YCuSb<sub>2</sub> (yttrium copper antimonide) (P4/nmm, No. 129)
functional: r²SCAN+rVV10
energy of formation: -0.72 eV per atom

Y<sub>2</sub>MgS<sub>4</sub> (yttrium magnesium sulfide) (Pnma, No. 62)
functional: DFT-r2SCAN
bulk modulus: 66 GPa